DFT results

hexagonal Ca3Ag3PAs2 (P-6), ε_biax = +2.4% in the (0001) plane by DFT (PBEsol) => relative change in the (0001) interplanar spacing -1.732 %
cubic K2SiF6 (Fm-3m), +2% biaxial strain in the (001) plane by r2SCAN meta-GGA => strain energy 1.401 meV atom⁻¹, average in-plane stress (tensile positive) 0.757 GPa